First-principles data

PBE0-D3(BJ) on r²SCAN+rVV10 geometries gives one Cl2 molecule in amorphous SiO2 (densified) (passing through a ring of 8 Si and 8 O at one periodic cell's bottleneck, centred 2.12 Å from the nearest atom of the undisturbed structure, closest contact 2.65 Å between Cl of the gas and O of the glass) (remark: not checked against measurements; the glass is a bond-switching model; for the intact gas, which may also react with the glass; a lower path may be missing) a permeation activation energy E_P (maximum along the most favorable pathway through the glass, measured from the free gas) of 3.70 eV and an E_a for diffusion (highest transition state on the easiest route through the glass vs. the most stable site) of 3.28 eV.

r²SCAN on r²SCAN+rVV10 geometries gives one CH4 molecule in OSG network (SiCOH) of composition Si27C18O45H54 with 1.5 silicon atoms per CH3 group (remark: not checked against measurements; the glass is a bond-switching model; in some cells the gas only turns or shifts at the saddle, or one of the path's saddles is unconfirmed, so the barrier may be too low, or a lower path may be missing, or the top is approximate, as no saddle converged, or what the saddle joins is unconfirmed, or the barrier is only a lower bound for its path) a median percolation barrier for permeation through 5 glass cells, each measured from the free gas of 0.37 eV and a 5-cell median of the bottleneck energy on the easiest diffusion path through the glass, relative to the most stable site of 0.41 eV.